r2SCAN with HSE06 band edges predicts that a N atom occupying a Se lattice site in Be1 Mg1 Se2 (space group No. 122) (at the allowed chemical potentials that minimize its formation energy) (remark: further charges may be stable) has a defect formation energy at the valence band maximum (q = +1) of 2.96 eV, a defect formation energy at the valence band maximum (q = 0) of 2.78 eV and a defect formation energy at the valence band maximum (q = -1) of 3.65 eV.
r²SCAN gives a B2 PdCu(110) slab (PdCu termination above PdCu) an E$_{vac}$ − E$_F$ of 5.0 eV.